Relaxed structures from a DFT study of Ag on Ge's site in Ge4Se3S (P-1)

They can include metastable forms and reference structures, such as a clean host or a free molecule. Learned potentials proposed many of the starting structures, and made any amorphous part.

A periodic cell (1 Ag, 31 Ge, 8 S and 24 Se atoms, charge -1), relaxed in r2SCAN+rVV10 with forces of up to 0.10 eV/Å left:
64
Lattice="-11.7588 0.0165 -0.0215 3.5389 -2.9523 -10.8487 -3.7098 -11.5476 0.0072" pbc="T T T"
Ge -11.786 -13.291 -9.562
Ge -5.878 -13.477 -9.543
Ge -6.934 -7.716 -9.513
Ge -9.415 -10.585 -9.435
Ge -0.981 -7.716 -9.423
Ge -4.47 -4.862 -9.437
Ge 1.387 -4.741 -9.439
Se -8.37 -13.875 -9.267
Se -5.987 -10.947 -9.283
Ge -3.421 -10.652 -9.346
Se -1.122 -5.136 -9.251
Se -2.517 -13.763 -9.21
Se -3.506 -8.088 -9.236
Se -9.435 -8.034 -9.21
Se -6.986 -5.186 -9.225
Se -0.083 -10.903 -8.933
S -8.837 -10.972 -7.09
S -4.021 -5.223 -7.071
S -9.901 -5.082 -7.092
Se -7.594 -2.227 -7.078
S -3.28 -10.959 -6.995
Se -6.461 -8.06 -7.026
Se -1.787 -2.26 -7.042
Se -0.591 -7.82 -6.935
Ge -8.792 -13.364 -6.779
Ge -6.427 -10.624 -6.783
Ge -3.942 -7.646 -6.766
Ge -1.634 -4.816 -6.758
Ge -7.522 -4.733 -6.752
Ge -3.015 -13.286 -6.707
Ge -9.888 -7.485 -6.723
Ag -0.908 -10.381 -6.223
Ge -12.672 -12.643 -4.183
Ge -10.221 -9.73 -4.153
Ge -7.891 -6.928 -4.179
Ge -2.015 -6.907 -4.16
Ge -5.403 -3.994 -4.155
Ge -3.099 -1.19 -4.183
Ge -4.374 -9.754 -4.145
Ge 0.432 -3.931 -4.138
S -8.931 -3.5 -3.856
Se -10.159 -12.275 -3.828
Se -4.302 -12.297 -3.815
S -7.849 -9.339 -3.807
S -1.984 -9.333 -3.789
Se -11.257 -6.464 -3.843
Se -5.372 -6.526 -3.814
S -3.025 -3.598 -3.781
Se -10.773 -9.326 -1.672
Se -8.342 -6.413 -1.672
Se -5.948 -3.594 -1.667
Se -3.532 -0.686 -1.665
Se -9.424 -0.649 -1.691
Se -4.879 -9.373 -1.635
Se -2.448 -6.475 -1.622
Se -11.822 -3.568 -1.649
Ge -8.47 -3.885 -1.467
Ge -13.287 -9.664 -1.409
Ge -7.402 -9.707 -1.415
Ge -2.581 -3.943 -1.392
Ge -10.836 -6.794 -1.332
Ge -4.949 -6.845 -1.292
Ge -6.02 -1.071 -1.329
Ge -0.154 -1.055 -1.304

A periodic cell (1 Ag, 71 Ge, 18 S and 54 Se atoms, charge -2, atomic moments summing to 0.6 μB), relaxed in r2SCAN+rVV10:
144
Lattice="7.2487 8.5952 -10.8559 7.1351 8.7137 10.8612 10.3895 -8.62 10.8881" pbc="T T T"
S 5.491 6.401 -7.069
Ge 7.879 6.804 -6.713
Ge 10.325 9.759 -6.737
Ge 13.437 4.634 -4.076
Ge 7.507 4.693 -4.079
Ge 10.001 7.617 -4.11
Ge 12.329 10.429 -4.097
S 6.582 7.875 -3.859
Se 9.083 10.742 -3.859
Se 10.051 5.061 -3.846
S 12.395 7.989 -3.792
Se 4.675 2.188 -1.63
Se 10.549 2.184 -1.631
Se 7.11 5.078 -1.576
Se 12.979 5.088 -1.601
Se 9.485 7.942 -1.624
Se 11.912 10.862 -1.608
Ge 6.933 7.634 -1.512
Ge 11.738 13.424 -1.51
Ge 13.919 1.807 -1.401
Ge 2.143 1.876 -1.414
Ge 8.012 1.899 -1.405
Ge 10.466 4.723 -1.35
Ge 12.83 7.632 -1.43
Ge 4.596 4.726 -1.333
Ge 9.406 10.48 -1.338
Ge 6.024 1.077 1.358
Ge 11.903 1.05 1.376
Ge 17.779 1.185 1.375
Ge 10.859 6.81 1.384
Ge 15.659 12.627 1.376
Ge 8.485 3.896 1.457
Ge 16.769 6.801 1.453
Ge 13.319 9.681 1.458
Se 3.518 0.721 1.627
Se 9.393 0.673 1.636
Se 11.797 3.58 1.626
Ge 14.393 3.858 1.59
Se 8.342 6.446 1.637
Se 16.633 9.393 1.611
Se 13.148 12.227 1.643
Se 15.275 0.72 1.657
Se 5.948 3.602 1.665
Se 14.252 6.422 1.665
Se 10.777 9.356 1.658
Se 15.529 15.166 1.65
Se 17.683 3.625 1.866
S 4.106 -2.188 3.796
S 10.003 -2.24 3.807
S 8.914 3.548 3.808
S 3.029 3.583 3.798
Se 5.367 6.5 3.842
S 7.835 9.334 3.777
S 13.756 9.302 3.811
Se 10.172 12.267 3.843
Se 6.435 0.726 3.855
Se 12.289 0.677 3.871
Se 18.202 0.725 3.881
S 14.607 3.544 3.908
Se 11.274 6.465 3.869
Se 17.111 6.644 3.923
Se 16.043 12.272 3.861
Ge 12.386 -1.854 4.135
Ge 6.481 -1.821 4.144
Ge 8.964 1.131 4.127
Ge 11.339 3.896 4.112
Ge 7.886 6.899 4.113
Ge 13.814 6.871 4.128
Ge 19.58 6.942 4.141
Ge 10.215 9.711 4.125
Ge 16.159 9.661 4.11
Ge 12.702 12.694 4.118
Ge 18.547 12.69 4.13
Ge 14.805 1.205 4.155
Ge 5.388 3.941 4.151
Ag 17.041 4.094 4.88
Ge 16.993 1.956 6.53
Ge 19.195 4.587 6.514
Ge 14.619 -1.03 6.71
Ge 12.357 10.572 6.746
Ge 18.228 10.563 6.746
Ge 12.057 -3.968 6.776
Ge 8.663 -1.017 6.758
Ge 10.966 1.815 6.751
Ge 7.522 4.801 6.753
Ge 13.33 4.834 6.768
Ge 9.865 7.603 6.757
Ge 15.681 7.69 6.791
Se 14.576 -3.587 7.042
Se 7.606 2.242 7.019
Se 13.469 2.261 7.02
S 21.788 5.116 7.042
Se 12.396 8.009 7.032
Se 18.241 8.015 7.017
Se 8.71 -3.562 7.075
S 11.038 -0.617 7.091
S 9.917 5.185 7.088
S 15.665 5.289 7.135
S 20.617 10.918 7.101
S 14.726 10.957 7.091
Se 18.727 5.081 9.046
Se 16.422 2.298 9.085
Se 9.208 -6.451 9.247
Se 14.034 -0.652 9.201
Se 8.114 -0.645 9.228
Se 10.517 2.275 9.238
Se 7.043 5.128 9.243
Se 21.191 7.981 9.232
Se 9.429 8.05 9.247
Se 11.638 -3.531 9.273
Se 12.851 5.148 9.253
Se 15.277 8.074 9.28
Ge 11.508 -0.979 9.451
Ge 8.014 1.895 9.515
Ge 13.954 1.885 9.485
Ge 10.322 4.817 9.451
Ge 16.246 4.787 9.469
Ge 18.684 7.59 9.482
Ge 6.922 7.667 9.52
Ge 12.767 7.682 9.538
Ge 9.137 -3.919 9.608
Ge 15.321 -1.794 12.234
Ge 14.265 4.006 12.226
Ge 20.174 3.985 12.226
Ge 12.866 -4.671 12.3
Ge 11.905 1.12 12.294
Ge 17.802 1.062 12.292
Ge 10.795 6.902 12.292
Ge 16.692 6.852 12.306
Ge 22.59 6.902 12.32
Se 12.815 -2.119 12.504
Se 15.275 0.756 12.493
Se 17.659 3.608 12.474
Se 11.76 3.661 12.494
Se 14.168 6.535 12.523
Se 20.058 6.518 12.512
S 12.366 0.78 14.661
Se 14.694 3.656 14.723
Ge 14.739 1.102 14.982
Ge 17.214 4.05 14.969
Ge 14.41 -1.098 17.591
Ge 16.867 1.932 17.62
Se 16.935 -0.618 17.896
S 19.248 2.317 17.959

A periodic cell (1 Ag, 71 Ge, 18 S and 54 Se atoms, charge -1), relaxed in r2SCAN+rVV10:
144
Lattice="7.2487 8.5952 -10.8559 7.1351 8.7137 10.8612 10.3895 -8.62 10.8881" pbc="T T T"
S 5.497 6.413 -7.072
Ge 10.327 9.756 -6.761
Ge 7.88 6.817 -6.729
Ge 7.551 4.648 -4.134
Ge 10.014 7.61 -4.135
Se 10.079 5.055 -3.854
S 12.399 7.987 -3.796
Se 4.698 2.198 -1.647
Se 10.579 2.187 -1.637
Se 7.113 5.114 -1.648
Se 12.999 5.08 -1.609
Se 9.489 7.958 -1.644
Se 11.908 10.859 -1.631
Ge 2.167 1.866 -1.451
Ge 6.957 7.656 -1.469
Ge 11.747 13.405 -1.457
Ge 13.948 1.841 -1.407
Ge 8.054 1.861 -1.427
Ge 4.599 4.735 -1.371
Ge 10.486 4.721 -1.351
Ge 12.849 7.62 -1.427
Ge 9.4 10.491 -1.352
Ge 6.039 1.071 1.339
Ge 17.813 1.074 1.302
Ge 11.902 1.053 1.358
Ge 10.885 6.811 1.378
Ge 15.656 12.618 1.366
Ge 8.497 3.902 1.452
Ge 16.778 6.808 1.484
Ge 13.321 9.672 1.462
Se 3.525 0.711 1.605
Se 9.392 0.681 1.626
Se 15.287 0.703 1.642
Se 17.782 3.547 1.601
Se 5.963 3.597 1.627
Se 11.797 3.586 1.623
Ge 14.365 3.85 1.577
Se 8.369 6.452 1.623
Se 10.787 9.348 1.639
Se 16.645 9.375 1.641
Se 13.147 12.22 1.625
Se 15.544 15.154 1.639
Se 14.253 6.419 1.675
S 4.121 -2.185 3.793
S 9.998 -2.233 3.804
Se 6.435 0.722 3.845
Se 18.201 0.747 3.82
S 8.91 3.549 3.809
S 3.037 3.576 3.759
Se 5.386 6.498 3.843
S 7.86 9.328 3.785
S 13.756 9.318 3.824
Se 10.187 12.259 3.838
Se 12.284 0.671 3.858
S 14.564 3.498 3.916
Se 11.286 6.466 3.873
Se 16.064 12.279 3.854
Se 17.174 6.62 3.961
Ge 12.378 -1.857 4.132
Ge 6.5 -1.825 4.132
Ge 8.963 1.128 4.123
Ge 14.803 1.159 4.141
Ge 5.414 3.937 4.116
Ge 11.325 3.902 4.119
Ag 17.043 3.986 4.141
Ge 7.912 6.894 4.105
Ge 13.819 6.885 4.136
Ge 19.641 6.934 4.14
Ge 10.245 9.704 4.119
Ge 16.151 9.698 4.132
Ge 12.713 12.701 4.11
Ge 12.07 -3.977 6.733
Ge 8.649 -1.017 6.748
Ge 14.516 -0.987 6.727
Ge 5.095 1.818 6.73
Ge 10.972 1.793 6.748
Ge 16.852 1.842 6.734
Ge 7.567 4.778 6.72
Ge 13.446 4.76 6.719
Ge 19.308 4.769 6.729
Ge 9.896 7.581 6.732
Ge 15.795 7.57 6.72
Ge 18.259 10.545 6.739
Ge 12.365 10.559 6.729
Ge 6.2 -3.958 6.758
Se 8.719 -3.56 7.05
Se 14.594 -3.547 7.008
S 16.904 -0.582 7.042
Se 7.622 2.225 7.009
Se 13.494 2.208 7.047
Se 19.385 2.21 7.038
Se 12.42 8.003 7.016
Se 18.314 7.996 7.049
S 11.034 -0.632 7.08
S 15.826 5.148 7.079
S 21.689 5.143 7.057
S 9.949 5.154 7.064
S 14.747 10.939 7.065
S 20.64 10.921 7.082
Se 9.224 -6.45 9.21
Se 11.654 -3.536 9.227
Se 8.123 -0.655 9.236
Se 14.009 -0.665 9.233
Se 10.534 2.252 9.237
Se 16.414 2.253 9.229
Se 7.024 5.127 9.206
Se 12.915 5.122 9.222
Se 18.797 5.116 9.228
Se 9.453 8.033 9.22
Se 15.336 8.034 9.225
Se 21.227 8.012 9.245
Ge 10.388 4.797 9.434
Ge 16.266 4.799 9.442
Ge 11.484 -0.999 9.451
Ge 8.024 1.88 9.514
Ge 13.909 1.864 9.543
Ge 18.719 7.649 9.546
Ge 6.94 7.667 9.499
Ge 12.829 7.658 9.515
Ge 9.158 -3.928 9.58
Ge 15.347 -1.788 12.236
Ge 14.272 4.006 12.216
Ge 20.167 3.981 12.226
Ge 12.994 -4.698 12.255
Ge 11.922 1.102 12.299
Ge 17.815 1.066 12.305
Ge 10.814 6.883 12.281
Ge 16.693 6.854 12.296
Ge 22.588 6.881 12.311
Se 12.839 -2.14 12.502
Se 15.289 0.753 12.506
Se 11.765 3.646 12.488
Se 17.657 3.608 12.493
Se 14.172 6.535 12.502
Se 20.061 6.514 12.506
S 12.382 0.776 14.666
Se 14.693 3.665 14.717
Ge 14.753 1.115 14.991
Ge 11.324 4.101 14.979
Ge 17.213 4.062 14.988
Ge 14.398 -1.02 17.594
Ge 16.881 1.927 17.581
Se 16.931 -0.624 17.875
S 19.264 2.307 17.923

A periodic cell (1 Ag, 71 Ge, 18 S and 54 Se atoms, charge -3), relaxed in r2SCAN+rVV10:
144
Lattice="7.2487 8.5952 -10.8559 7.1351 8.7137 10.8612 10.3895 -8.62 10.8881" pbc="T T T"
S 5.505 6.367 -7.066
Se 7.815 9.319 -7.011
Ge 7.89 6.781 -6.682
Ge 10.338 9.734 -6.703
Ge 10.008 7.587 -4.101
Ge 12.336 10.403 -4.091
Ge 7.494 4.691 -4.039
Se 9.145 10.687 -3.938
Se 4.205 4.944 -3.835
Se 10.05 5.041 -3.834
S 6.669 7.598 -3.839
S 12.412 7.958 -3.797
S 11.657 13.681 -3.824
Se 4.695 2.122 -1.6
Se 10.566 2.149 -1.62
Se 13.003 5.043 -1.616
Se 9.5 7.922 -1.618
Se 11.923 10.828 -1.604
Se 7.156 4.96 -1.522
Ge 6.955 7.54 -1.515
Ge 11.807 13.403 -1.505
Ge 2.172 1.829 -1.403
Ge 13.927 1.751 -1.421
Ge 8.029 1.851 -1.395
Ge 12.847 7.593 -1.44
Ge 9.387 10.478 -1.398
Ge 4.63 4.651 -1.31
Ge 10.483 4.681 -1.346
Ge 17.782 1.158 1.337
Ge 6.04 1.047 1.358
Ge 11.918 1.013 1.352
Ge 10.882 6.774 1.376
Ge 16.781 6.797 1.432
Ge 15.68 12.596 1.386
Ge 8.491 3.862 1.467
Ge 13.34 9.645 1.461
Se 9.411 0.639 1.646
Se 3.532 0.693 1.648
Se 15.285 0.691 1.649
Se 11.806 3.542 1.603
Ge 14.389 3.836 1.552
Se 8.366 6.418 1.647
Se 14.254 6.409 1.648
Se 10.803 9.317 1.644
Se 16.654 9.383 1.613
Se 5.953 3.562 1.677
Se 13.163 12.194 1.65
Se 15.558 15.14 1.676
Se 17.692 3.592 1.791
S 10.032 -2.276 3.812
S 4.148 -2.222 3.803
S 8.938 3.513 3.823
S 3.034 3.558 3.811
Se 5.382 6.476 3.837
S 7.866 9.306 3.768
S 13.778 9.273 3.821
Se 10.192 12.228 3.829
Se 12.298 0.642 3.863
Se 6.462 0.682 3.858
S 14.583 3.539 3.875
Se 11.299 6.427 3.869
Se 17.123 6.639 3.898
Se 16.073 12.248 3.871
Ge 6.525 -1.86 4.142
Ge 12.416 -1.891 4.129
Ge 8.989 1.1 4.143
Ge 11.367 3.86 4.107
Ge 13.842 6.84 4.122
Ge 7.908 6.879 4.127
Ge 16.182 9.641 4.12
Ge 10.251 9.676 4.119
Ge 12.72 12.662 4.129
Ge 18.577 12.661 4.139
Ge 14.808 1.198 4.162
Ge 5.407 3.92 4.178
Ge 19.603 6.936 4.159
Ag 17.02 4.069 4.782
Ge 17.099 1.955 6.272
Ge 19.134 4.452 6.269
Ge 14.721 -1.123 6.713
Ge 10.986 1.777 6.742
Ge 6.202 -4.013 6.761
Ge 12.08 -4.023 6.771
Ge 8.681 -1.044 6.759
Ge 7.504 4.796 6.813
Ge 13.324 4.807 6.804
Ge 9.915 7.534 6.767
Ge 15.678 7.645 6.809
Ge 12.397 10.502 6.766
Ge 18.231 10.513 6.75
Se 7.612 2.227 7.019
Se 13.483 2.219 7.01
Se 6.619 7.986 7.023
Se 18.258 7.978 7.007
Se 8.724 -3.593 7.063
S 11.067 -0.658 7.074
S 9.958 5.138 7.101
Se 12.444 7.946 7.056
S 14.743 10.892 7.111
S 20.632 10.871 7.076
S 15.648 5.267 7.156
Se 16.478 2.265 8.992
Se 18.753 5.013 8.955
Se 8.131 -0.679 9.233
Se 14.083 -0.699 9.197
Se 10.54 2.233 9.238
Se 21.233 7.923 9.219
Se 9.212 -6.478 9.253
Se 11.657 -3.56 9.257
Se 7.127 5.089 9.327
Se 12.881 5.083 9.305
Se 9.489 8.008 9.265
Se 15.338 8.013 9.304
Ge 11.556 -1.002 9.436
Ge 14.045 1.846 9.468
Ge 8.036 1.861 9.508
Ge 16.306 4.727 9.482
Ge 10.356 4.776 9.465
Ge 18.718 7.485 9.458
Ge 6.984 7.625 9.546
Ge 9.15 -3.946 9.601
Ge 12.83 7.618 9.57
Ge 15.336 -1.823 12.213
Ge 14.297 3.97 12.208
Ge 20.186 3.951 12.203
Ge 12.88 -4.7 12.289
Ge 17.821 1.038 12.269
Ge 11.93 1.097 12.283
Ge 16.721 6.816 12.296
Ge 10.819 6.872 12.297
Ge 22.609 6.868 12.304
Se 12.83 -2.148 12.506
Se 15.299 0.722 12.482
Se 11.786 3.636 12.497
Se 17.669 3.584 12.476
Se 14.201 6.495 12.512
Se 20.081 6.481 12.487
S 12.387 0.771 14.659
Se 14.719 3.627 14.719
Ge 14.766 1.078 14.982
Ge 17.241 4.019 14.981
Ge 14.508 -1.218 17.591
Ge 16.891 1.894 17.628
S 19.267 2.276 17.964

A periodic cell (1 Ag, 71 Ge, 18 S and 54 Se atoms, charge -1), relaxed in r2SCAN+rVV10:
144
Lattice="7.2487 8.5952 -10.8559 7.1351 8.7137 10.8612 10.3895 -8.62 10.8881" pbc="T T T"
S 5.506 6.407 -7.067
Ge 7.886 6.821 -6.725
Ge 7.559 4.648 -4.121
Ge 10.028 7.606 -4.122
Ge 12.348 10.41 -4.108
Se 10.086 5.052 -3.838
S 12.41 7.983 -3.782
Se 4.703 2.19 -1.647
Se 10.585 2.182 -1.632
Se 7.112 5.114 -1.638
Se 13.001 5.084 -1.596
Se 9.495 7.953 -1.638
Se 11.91 10.865 -1.617
Ge 6.964 7.652 -1.456
Ge 13.952 1.839 -1.396
Ge 2.176 1.861 -1.438
Ge 8.057 1.852 -1.422
Ge 4.606 4.727 -1.355
Ge 12.853 7.622 -1.413
Ge 11.756 13.406 -1.442
Ge 10.491 4.717 -1.339
Ge 9.408 10.487 -1.336
Ge 17.821 1.068 1.304
Ge 11.91 1.05 1.372
Ge 6.052 1.065 1.354
Ge 10.887 6.817 1.385
Ge 15.666 12.615 1.371
Ge 8.508 3.903 1.46
Ge 16.792 6.795 1.505
Ge 13.325 9.677 1.464
Se 3.541 0.702 1.613
Se 9.402 0.676 1.633
Se 15.298 0.701 1.647
Se 17.776 3.544 1.613
Se 5.973 3.597 1.645
Se 11.811 3.585 1.644
Ge 14.383 3.845 1.602
Se 8.373 6.45 1.63
Se 16.653 9.361 1.65
Se 13.159 12.22 1.638
Se 15.553 15.148 1.646
Se 14.27 6.411 1.681
Se 10.791 9.354 1.658
S 4.129 -2.195 3.8
S 10.001 -2.232 3.809
Se 18.217 0.755 3.828
S 3.038 3.573 3.763
S 8.919 3.551 3.816
Se 5.394 6.497 3.846
S 7.86 9.331 3.792
S 13.762 9.312 3.823
Se 10.19 12.266 3.846
Se 6.45 0.724 3.855
Se 12.293 0.673 3.867
S 14.587 3.494 3.935
Se 11.293 6.471 3.878
Se 16.068 12.272 3.861
Se 17.182 6.599 3.984
Ge 12.379 -1.853 4.144
Ge 6.506 -1.825 4.141
Ge 8.977 1.128 4.128
Ge 3.092 1.159 4.099
Ge 14.813 1.154 4.147
Ge 5.413 3.936 4.126
Ge 11.329 3.907 4.134
Ge 7.917 6.899 4.113
Ge 13.825 6.878 4.141
Ge 10.241 9.713 4.133
Ge 16.153 9.692 4.141
Ge 12.716 12.695 4.119
Ag 17.081 3.953 4.184
Ge 19.649 6.923 4.151
Ge 12.073 -3.976 6.746
Ge 14.528 -0.997 6.735
Ge 7.573 4.771 6.728
Ge 13.465 4.751 6.724
Ge 19.318 4.758 6.74
Ge 9.901 7.581 6.741
Ge 15.806 7.56 6.719
Ge 12.372 10.55 6.732
Ge 18.264 10.539 6.749
Ge 6.204 -3.96 6.773
Ge 8.662 -1.02 6.758
Ge 10.978 1.792 6.764
Ge 16.862 1.836 6.75
Se 14.596 -3.556 7.026
Se 7.625 2.218 7.025
Se 12.42 7.999 7.025
Se 8.722 -3.563 7.061
S 11.042 -0.63 7.097
S 16.913 -0.586 7.058
Se 13.501 2.201 7.055
Se 19.394 2.201 7.056
S 15.842 5.139 7.093
S 21.694 5.138 7.073
S 9.952 5.154 7.074
Se 18.321 7.989 7.058
S 14.749 10.939 7.076
S 20.642 10.921 7.096
Se 9.231 -6.449 9.221
Se 11.654 -3.537 9.241
Se 8.13 -0.656 9.241
Se 14.018 -0.667 9.235
Se 16.418 2.254 9.244
Se 7.033 5.127 9.209
Se 12.921 5.118 9.222
Se 18.802 5.11 9.229
Se 9.456 8.034 9.23
Se 15.34 8.032 9.227
Se 10.538 2.255 9.251
Se 21.225 8.015 9.254
Ge 10.396 4.797 9.441
Ge 11.493 -1.001 9.466
Ge 8.034 1.882 9.527
Ge 13.915 1.865 9.549
Ge 16.269 4.797 9.456
Ge 6.946 7.668 9.504
Ge 12.839 7.654 9.518
Ge 9.16 -3.923 9.588
Ge 18.721 7.646 9.553
Ge 15.353 -1.788 12.245
Ge 14.277 4.004 12.229
Ge 20.171 3.985 12.237
Ge 12.993 -4.699 12.259
Ge 11.927 1.097 12.313
Ge 17.817 1.071 12.314
Ge 10.824 6.877 12.29
Ge 16.701 6.853 12.304
Ge 22.594 6.883 12.32
Se 12.85 -2.144 12.51
Se 15.29 0.754 12.523
Se 11.773 3.641 12.497
Se 17.662 3.61 12.496
Se 14.177 6.536 12.517
Se 20.066 6.517 12.525
S 12.386 0.766 14.678
Se 14.697 3.666 14.726
Ge 14.754 1.116 15.004
Ge 11.331 4.091 14.988
Ge 17.217 4.063 14.99
Ge 14.403 -1.025 17.608
Ge 16.888 1.93 17.593
Se 16.933 -0.623 17.888
S 19.27 2.309 17.939

The host's own cell (Ge4Se3S), relaxed in HSE06 with the lattice held:
{"group": "P-1", "cell": {"a": 5.879, "b": 5.879, "c": 11.485, "alpha": 102.22, "beta": 101.76, "gamma": 100.71}, "sites": [["Ge", "2i", 0.1287, 0.7582, 0.6205], ["Ge", "2i", 0.2475, 0.1255, 0.1242], ["Ge", "2i", 0.2536, 0.3645, 0.8688], ["Ge", "2i", 0.3864, 0.7568, 0.3796], ["S", "2i", 0.2108, 0.1906, 0.6515], ["Se", "2i", 0.1954, 0.7012, 0.1509], ["Se", "2i", 0.3003, 0.3013, 0.3539], ["Se", "2i", 0.3011, 0.794, 0.8486]]}

A periodic cell (1 Ag, 31 Ge, 8 S and 24 Se atoms, charge -1), relaxed in HSE06:
64
Lattice="-11.7588 0.0165 -0.0215 3.5389 -2.9523 -10.8487 -3.7098 -11.5476 0.0072" pbc="T T T"
Ge -11.761 -13.421 -9.633
Ge -5.901 -13.438 -9.517
Ge -9.287 -10.566 -9.521
Ge -6.949 -7.657 -9.498
Se 0.001 -10.956 -9.415
Ge -1.007 -7.665 -9.377
Ge -4.515 -4.821 -9.424
Ge 1.351 -4.744 -9.426
Ge -3.459 -10.64 -9.286
Se -8.392 -13.834 -9.236
Se -2.512 -13.767 -9.223
Se -6 -10.904 -9.247
Se -3.516 -8.076 -9.186
Se -9.439 -8.021 -9.231
Se -7.025 -5.132 -9.2
Se -1.162 -5.119 -9.23
S -8.897 -10.923 -7.135
S -4.058 -5.196 -7.068
S -9.931 -5.08 -7.09
Se -7.641 -2.135 -7.113
Ag -0.831 -10.439 -6.97
Se -6.501 -8.014 -7.011
Se -1.813 -2.256 -7.029
S -3.268 -10.979 -6.943
Se -0.591 -7.841 -6.897
Ge -8.849 -13.303 -6.755
Ge -6.506 -10.568 -6.759
Ge -3.026 -13.31 -6.706
Ge -3.988 -7.604 -6.731
Ge -9.884 -7.492 -6.729
Ge -1.681 -4.789 -6.746
Ge -7.58 -4.659 -6.73
Ge -4.339 -9.77 -4.175
Ge -1.974 -6.969 -4.204
Ge -3.123 -1.178 -4.15
Ge -10.223 -9.673 -4.109
Ge -7.869 -6.908 -4.135
Ge -5.427 -3.987 -4.127
Ge -11.317 -3.949 -4.147
Ge -9.027 -1.122 -4.141
Se -4.318 -12.311 -3.819
Se -10.205 -12.239 -3.84
S -1.962 -9.369 -3.784
S -7.849 -9.315 -3.778
Se -11.223 -6.487 -3.837
Se -5.361 -6.507 -3.793
S -3.056 -3.574 -3.772
S -8.939 -3.522 -3.816
Se -4.859 -9.407 -1.675
Se -2.415 -6.478 -1.681
Se -11.833 -3.59 -1.65
Se -5.971 -3.568 -1.654
Se -9.45 -0.664 -1.652
Se -3.57 -0.679 -1.655
Se -10.772 -9.341 -1.636
Se -8.332 -6.425 -1.64
Ge -13.299 -9.668 -1.439
Ge -7.378 -9.699 -1.413
Ge -2.586 -3.965 -1.404
Ge -8.481 -3.9 -1.442
Ge -6.066 -1.046 -1.358
Ge -4.883 -6.891 -1.259
Ge -10.829 -6.807 -1.327
Ge -0.182 -1.077 -1.316

A periodic cell (1 Ag, 31 Ge, 8 S and 24 Se atoms, charge -2, net moment 1 μB), relaxed in HSE06:
64
Lattice="-11.7588 0.0165 -0.0215 3.5389 -2.9523 -10.8487 -3.7098 -11.5476 0.0072" pbc="T T T"
Ge -11.769 -13.298 -9.582
Ge -5.874 -13.451 -9.527
Ge -9.402 -10.579 -9.469
Ge -6.944 -7.688 -9.518
Ge -0.994 -7.697 -9.424
Ge -4.487 -4.837 -9.436
Ge 1.389 -4.734 -9.434
Se -5.98 -10.928 -9.274
Ge -3.41 -10.634 -9.328
Se -1.122 -5.118 -9.259
Se -8.371 -13.852 -9.247
Se -2.5 -13.759 -9.211
Se -3.51 -8.071 -9.216
Se -9.439 -8.025 -9.213
Se -6.994 -5.159 -9.219
Se -0.077 -10.892 -9.1
S -8.836 -10.958 -7.098
S -4.014 -5.213 -7.084
S -9.912 -5.093 -7.094
Se -7.596 -2.21 -7.055
S -3.205 -10.926 -7.001
Se -6.476 -8.041 -7.036
Se -0.624 -7.838 -6.957
Se -1.77 -2.253 -7.042
Ge -8.795 -13.342 -6.751
Ge -6.435 -10.6 -6.779
Ge -3.956 -7.625 -6.75
Ge -1.626 -4.81 -6.765
Ge -2.995 -13.245 -6.718
Ge -9.926 -7.496 -6.729
Ge -7.543 -4.722 -6.727
Ag -12.6 -10.318 -5.942
Ge -12.532 -12.59 -4.39
Ge -10.313 -9.9 -4.301
Ge -11.241 -3.98 -4.165
Ge -4.507 -9.671 -4.067
Ge -7.86 -6.994 -4.149
Ge -2.08 -6.844 -4.089
Ge -5.411 -3.992 -4.115
Ge -3.115 -1.146 -4.129
S -8.888 -3.677 -3.858
Se -10.076 -12.363 -3.835
Se -4.327 -12.232 -3.825
S -7.763 -9.374 -3.826
Se -11.284 -6.514 -3.844
Se -5.35 -6.518 -3.773
S -3.042 -3.555 -3.757
S -2.137 -9.215 -3.693
Se -10.798 -9.416 -1.777
Se -9.416 -0.628 -1.84
Se -11.806 -3.571 -1.674
Se -4.9 -9.369 -1.567
Se -8.326 -6.529 -1.647
Se -2.448 -6.408 -1.589
Se -5.957 -3.63 -1.644
Se -3.55 -0.676 -1.631
Ge -7.445 -9.667 -1.471
Ge -8.497 -3.982 -1.525
Ge -13.288 -9.697 -1.388
Ge -10.823 -6.905 -1.363
Ge -2.57 -3.879 -1.393
Ge -0.106 -1.057 -1.362
Ge -6.034 -1.101 -1.316
Ge -4.934 -6.842 -1.229

A periodic cell (1 Ag, 31 Ge, 8 S and 24 Se atoms, charge -3), relaxed in HSE06:
64
Lattice="-11.7588 0.0165 -0.0215 3.5389 -2.9523 -10.8487 -3.7098 -11.5476 0.0072" pbc="T T T"
Ge -11.788 -13.268 -9.626
Ge -5.896 -13.443 -9.531
Ge -9.405 -10.565 -9.46
Ge -6.955 -7.67 -9.517
Ge -1.003 -7.66 -9.429
Ge -4.504 -4.822 -9.43
Ge 1.386 -4.712 -9.428
Se -6.008 -10.923 -9.261
Ge -3.437 -10.612 -9.34
Se -1.129 -5.086 -9.253
Se -8.391 -13.841 -9.226
Se -2.508 -13.741 -9.205
Se -3.518 -8.051 -9.206
Se -9.443 -8.016 -9.19
Se -7.003 -5.146 -9.183
Se -0.087 -10.866 -9.117
S -8.853 -10.95 -7.065
S -4.012 -5.203 -7.076
S -9.93 -5.071 -7.076
S -3.244 -10.885 -7.016
Se -6.473 -8.034 -7.029
Se -0.643 -7.806 -6.967
Se -7.608 -2.187 -7.039
Se -1.784 -2.236 -7.043
Ge -6.437 -10.589 -6.756
Ge -1.627 -4.799 -6.751
Ge -8.797 -13.339 -6.715
Ge -3.02 -13.205 -6.706
Ge -3.954 -7.614 -6.73
Ge -9.937 -7.476 -6.694
Ge -7.567 -4.702 -6.668
Ag -0.838 -10.328 -6.014
Ge -12.437 -12.526 -4.654
Ge -10.405 -10.049 -4.567
Ge -11.156 -4.046 -4.166
Ge -6.861 -12.647 -4.08
Ge -7.807 -7.08 -4.076
Ge -5.419 -3.993 -4.087
Ge -4.588 -9.605 -3.998
Ge -2.097 -6.84 -4.033
Se -10.044 -12.425 -3.91
S -8.833 -3.932 -3.857
Se -4.379 -12.18 -3.819
S -7.532 -9.415 -3.772
Se -11.297 -6.56 -3.843
S -3.055 -3.526 -3.754
S -2.175 -9.172 -3.651
Se -5.313 -6.507 -3.729
Se -10.805 -9.489 -1.894
Se -9.425 -0.598 -1.917
Se -11.788 -3.553 -1.687
Se -8.289 -6.644 -1.579
Ge -8.512 -4.082 -1.561
Se -5.977 -3.627 -1.632
Se -3.585 -0.689 -1.597
Ge -7.424 -9.656 -1.453
Se -4.858 -9.35 -1.475
Se -2.422 -6.363 -1.542
Ge -13.268 -9.702 -1.395
Ge -10.798 -7.025 -1.381
Ge -2.55 -3.833 -1.402
Ge -6.09 -1.078 -1.37
Ge -0.067 -1.038 -1.384
Ge -4.898 -6.822 -1.177
